At the HSE06 (relaxed in HSE06) level, an H2O impurity (one molecule, intact or as two OH) in amorphous 1:2:1 In-Ga-Zn oxide (at a site beside a void where it rests at charge 0 as two hydroxyls, with O bonded to Ga at 1.94 Å, Zn at 2.23 Å, In at 2.29 Å, and O bonded to Ga at 2.10 Å, Ga at 2.13 Å, Zn at 2.44 Å, Fermi level at the conduction band minimum, against water vapour) (remark: a learned potential made the glass; not checked against measurements, and a related check on crystals missed; without dispersion; one site in one model) shows a formation energy in charge state 0 of -0.31 eV.
According to optB88-vdW//rev-vdW-DF2, Ti(NH2)(HI)I2 adsorbed on N/Ti-terminated TiN(100) (remark: the same calculation in rev-vdW-DF2 missed its lab check; a bond is so stretched that an adsorbate may be little more than its pieces; some starts fell apart, so it may be short-lived) has a formation energy relative to Ti(s), HI(g), NH<sub>3</sub>(g) and H<sub>2</sub>(g) of -6.15 eV.
According to RPBE//rev-vdW-DF2, SiH3 adsorbed on Ni-terminated δ-Ni2Si(100) (axes b < a < c) (remark: the same calculation in rev-vdW-DF2 missed its lab check) has a formation energy (reference species: SiH<sub>4</sub>(g), H<sub>2</sub>(g)) of -1.30 eV.
According to optB88-vdW//rev-vdW-DF2, cyclo[CH<sub>2</sub>CH<sub>2</sub>CH<sub>2</sub>CHCHCH]/Mo<sub>3</sub>Si(110) adsorption system (Si-terminated surface) (remark: the same calculation in rev-vdW-DF2 missed its lab check) has a formation energy (reference species: CH<sub>4</sub>(g), H<sub>2</sub>(g)) of 4.56 eV.
According to optB88-vdW//rev-vdW-DF2, NH<sub>2</sub> adsorbed on Ir(111) with a precoverage of 3.9 NH nm⁻² (simulation cell of 1.03 nm² in the surface plane) (remark: the same calculation in rev-vdW-DF2 missed its lab check on clean surfaces; the layer has a lower arrangement that the search missed; the search may have missed a lower arrangement of the layer) has a formation energy (reference species: NH<sub>3</sub>(g), H<sub>2</sub>(g)) of -0.06 eV and a change in adsorption energy relative to the clean surface (positive = weaker binding) of 0.41 eV.
At the RPBE//rev-vdW-DF2 level, CH<sub>3</sub>C(CH<sub>2</sub>)N adsorbed on the Ni(111) surface (remark: the same calculation in rev-vdW-DF2 missed its lab check) shows an E<sub>f</sub> [CH<sub>4</sub>(g)/NH<sub>3</sub>(g)/H<sub>2</sub>(g) reference] of 3.99 eV.
According to RPBE//rev-vdW-DF2, CHCO adsorbed on the Cu(111) surface (remark: the same calculation in rev-vdW-DF2 missed its lab check) has an E<sub>f</sub> [CH<sub>4</sub>(g)/H<sub>2</sub>O(g)/H<sub>2</sub>(g) reference] of 4.25 eV.
At the DFT-HSE06 level, V_O near the SiO<sub>2</sub>/Si(001) interface (3.9 Å into the amorphous SiO<sub>2</sub> from interface 2, site bonded to 2 Si, E<sub>F</sub> at the VBM of Si, vs. O<sub>2</sub> molecules) (remark: one site in one model; not checked against measurements) shows a defect formation energy in charge state 0 of 5.52 eV.
At the optB88-vdW//rev-vdW-DF2 level, Al(Me-amd)Cl adsorbed on Al/Ir-terminated IrAl(110) (Me-amd: N,N'-dimethylacetamidinate) (remark: the same calculation in rev-vdW-DF2 missed its lab check) shows an E<sub>f</sub> [Al(s)/CH<sub>4</sub>(g)/NH<sub>3</sub>(g)/HCl(g)/H<sub>2</sub>(g) references] of -0.31 eV.
At the r2SCAN+rVV10//rev-vdW-DF2 level, Ni(acac) adsorbed on Al/Ni-terminated NiAl(110) precovered with 12.8 Al per nm² (0.94 nm² cell, acac: acetylacetonate) (remark: the same calculation in rev-vdW-DF2 missed its lab check on clean surfaces; an adsorbed state may be short-lived) shows a formation energy relative to Ni(s), CH<sub>4</sub>(g), H<sub>2</sub>O(g) and H<sub>2</sub>(g) of 3.59 eV.
At the r2SCAN+rVV10//rev-vdW-DF2 level, CH<sub>3</sub>CH<sub>2</sub>CH<sub>2</sub> adsorbate on NiSi<sub>2</sub>(111), Si-terminated (remark: the same calculation in rev-vdW-DF2 missed its lab check) shows a formation energy (reference species: CH<sub>4</sub>(g), H<sub>2</sub>(g)) of 1.02 eV.
At the HSE06 (relaxed in HSE06) level, an H2O impurity (one molecule, intact or as two OH) in amorphous 4:1:1 In-Ga-Zn oxide (at a site beside a void where it rests at charge 0 as two hydroxyls, with O bonded to In at 2.06 Å, In at 2.18 Å, and O bonded to Zn at 1.98 Å, In at 2.10 Å, Fermi level at the conduction band minimum, against water vapour) (remark: a learned potential made the glass; not checked against measurements, and a related check on crystals missed; without dispersion; one site in one model; includes a lasting rearrangement of the glass) shows a formation energy in charge state 0 of -1.89 eV.
At the RPBE//rev-vdW-DF2 level, H atom adsorbed on Rh(211) at a H precoverage of 15.0 nm⁻² (simulation cell of 1.07 nm² in the surface plane) (remark: the same calculation in rev-vdW-DF2 missed its lab check on clean surfaces) shows a formation energy relative to H<sub>2</sub>(g) of -0.19 eV and a change in adsorption energy relative to the clean surface (positive = weaker binding) of 0.24 eV.
At the HSE06 (relaxed in HSE06) level, molecular O<sub>2</sub> at an interstitial site in a-Ga-Zn-O (Ga:Zn atomic ratio 1:5) (located by a void, where at net charge 0 it sits as triplet molecular O<sub>2</sub>, one O free of metal bonds and the other forming a 2.38 Å Zn–O bond, electron chemical potential at the CBM, gaseous O<sub>2</sub> as reference state) (remark: a learned potential made the glass; not checked against measurements, and a related check on crystals missed; without dispersion; one site in one model; includes a lasting rearrangement of the glass) shows a formation energy in charge state -2 of -1.40 eV.
At the rev-vdW-DF2 level, CH2C(C)CHO adsorbed on Ru(10-15) (remark: this method missed its lab check) shows an E<sub>f</sub> [CH<sub>4</sub>(g)/H<sub>2</sub>O(g)/H<sub>2</sub>(g) reference] of 3.15 eV.
According to DFT-r2SCAN, nitrogen incorporated in place of oxygen in an amorphous oxide of In, Ga and Zn in the atomic ratio 2:1:2 (O site, original bond lengths 1.90 Å (Ga), 2.04 Å (In), 2.11 Å (In), Fermi energy at the CBM, relative to ½N<sub>2</sub> and ½O<sub>2</sub>) (remark: a learned potential made the glass; not checked against measurements, and a related check on crystals missed; one site in one model) has a formation energy in charge state +1 of 5.34 eV and a formation energy in charge state -1 of 3.83 eV.
According to HISS, interstitial H near the interface of h-BN on monolayer MoS2 (3.6 Å into the h-BN from interface 2, bonded to 1 N at charge +1, bonded to 2 B at charge -1, Fermi level at the VBM of monolayer MoS2, against H2 molecules) (remark: one site in one model; includes a wider rearrangement of the stack; not converged with the cell's size; not checked against measurements) has a defect formation energy in charge state +1 of -0.75 eV.
According to rev-vdW-DF2, CH3CH(CH2)NC(CH3)NCH(CH3)CH3 adsorbed on Co(0001) (remark: this method missed its lab check) has an E<sub>f</sub> [CH<sub>4</sub>(g)/NH<sub>3</sub>(g)/H<sub>2</sub>(g) reference] of 5.74 eV.
At the rev-vdW-DF2 level, SiBr2N(CH3)2 adsorbed on Si-terminated C54-TiSi2(111) (remark: this method missed its lab check) shows a formation energy relative to CH<sub>4</sub>(g), NH<sub>3</sub>(g), SiH<sub>4</sub>(g), HBr(g) and H<sub>2</sub>(g) of -1.61 eV.
According to r2SCAN+rVV10//rev-vdW-DF2, monatomic carbon adsorbed on the (110) facet of gamma-phase TiAl terminated by aluminum atoms (remark: the same calculation in rev-vdW-DF2 missed its lab check; the slab's lower magnetic state isn't used) has a formation energy (reference species: CH<sub>4</sub>(g), H<sub>2</sub>(g)) of 1.34 eV.
At the optB88-vdW//rev-vdW-DF2 level, COOH adsorbate on Mo<sub>5</sub>Si<sub>3</sub>(110), Si-terminated (remark: the same calculation in rev-vdW-DF2 missed its lab check) shows an E<sub>f</sub> [H<sub>2</sub>O(g)/CH<sub>4</sub>(g)/H<sub>2</sub>(g) reference] of 1.02 eV.
According to HISS, a water impurity in amorphous Ga<sub>2</sub>O<sub>3</sub> (one extra H2O, in molecular form or as two OH groups) (at a site beside a void where it rests at charge 0 as two hydroxyls, with O bonded to Ga at 1.90 Å, Ga at 1.92 Å, and O bonded to Ga at 1.87 Å, Ga at 2.25 Å, Fermi level at the conduction band minimum, against water vapour) (remark: a learned potential made the glass; not checked against measurements, and a related check on crystals missed; without dispersion; one site in one model) has a formation energy in charge state 0 of -1.13 eV.
At the DFT-HSE06 level, N on O's site in amorphous In-Zn oxide (In:Zn = 1:2) (at an O site originally bonded to Zn at 1.93 Å, Zn at 2.07 Å, Zn at 2.07 Å, Zn at 2.15 Å, Zn at 2.16 Å, Fermi level at the conduction band minimum, against ½N2 and ½O2) (remark: a learned potential made the glass; not checked against measurements, and a related check on crystals missed; a single hole may be bound too weakly; one site in one model) shows a formation energy in charge state 0 of 4.50 eV.
According to DFT-HSE06, the N_O defect in amorphous InGaZnO<sub>4</sub> with a low mass density of 5.24 g cm⁻³ (O site, original bond lengths 1.82 Å (Ga), 2.15 Å (In), 2.19 Å (In), Fermi energy at the CBM, relative to ½N<sub>2</sub> and ½O<sub>2</sub>) (remark: a learned potential made the glass; not checked against measurements, and a related check on crystals missed; a single hole may be bound too weakly; one site in one model) has a formation energy in charge state 0 of 4.81 eV.